Computed values

- Zr2Ti2N3 (space group C2/m), (100) surface, ending in N over Zr: r2SCAN E_vac − E_F 5.0 eV
- rhombohedral YNi3Al9 (space group No. 155), (0001) slab, terminated by a half-occupied layer of Al over 3 Al and 3 Ni: r2SCAN E_vac − E_F 4.0 eV
- tetragonal CaZn2Si2 (space group No. 139), (101) slab, terminated by Zn over Si: r2SCAN E_vac − E_F 4.6 eV
- Hf3TiN4 (space group R-3m), (10-11) surface, ending in Hf over N and N: r2SCAN E_vac − E_F 4.1 eV
- full-Heusler Co2MnGe, (111) slab, terminated by a half-occupied layer of Co over Ge: r2SCAN E_vac − E_F 4.2 eV
- hexagonal Sc3AgAl3Si2 (space group No. 189), (11-21) slab, terminated by AgAl over Sc: r2SCAN E_vac − E_F 4.3 eV
- orthorhombic GdRu2Al10 (space group No. 63), (110) slab, terminated by 2 Al (out of 3 Al) over 2 Al: r2SCAN E_vac − E_F 3.9 eV
- orthorhombic Gd3Sn7 (space group No. 65), (110) slab, terminated by Sn over Gd, Sn, Sn, Gd, Sn and Sn: r2SCAN E_vac − E_F 3.9 eV
- rhombohedral Hf4TaC5 (space group No. 166), (0001) slab, terminated by Hf over C, Hf, C, Hf, C and Hf: r2SCAN E_vac − E_F 4.8 eV
- Heusler Zr2TiAl, (111) slab, terminated by a half-occupied layer of Al over Zr: r2SCAN E_vac − E_F 3.8 eV
- tetragonal BaMg12 (space group No. 139), (110) slab, terminated by 2 Mg over 2 Mg and 2 Mg: r2SCAN E_vac − E_F 3.5 eV
- monoclinic Sc6CN2 (space group No. 12), (001) slab, terminated by Sc over Sc and C: r2SCAN E_vac − E_F 3.5 eV
- tetragonal La4Ni3O10 (space group No. 139), (001) slab, terminated by O over La, NiO2 and LaO: r2SCAN E_vac − E_F 3.1 eV
- cubic HfRhCuSn (space group No. 216), (111) slab, terminated by Sn over Rh: r2SCAN E_vac − E_F 4.5 eV
- orthorhombic Sr5In2Bi6 (space group No. 55), (120) slab, terminated by SrBi over 2 Bi: r2SCAN+rVV10 E_vac − E_F 4.0 eV
- Nb2GeSiSb2 (space group P-4m2), (001) surface, ending in Sb over Nb: r2SCAN E_vac − E_F 4.9 eV